K2(BF4)F [P2_1/c] by r2SCAN+rVV10 => frequency of the lowest Γ-point optical mode 21 cm^-1, highest zone-centre phonon wavenumber with the longitudinal-optical (LO) correction 1146 cm^-1